DFT results

At the r2SCAN meta-GGA level, ScNi2 on α-Ga2O3(0001) shows an interface energy of -3.10 J/m². According to r2SCAN+rVV10, Ni3Sn4(001) covered by FeRh(100) has a work of separation of 4.09 J/m², a shortest distance across of 2.62 Å and a contact potential of -0.09 eV.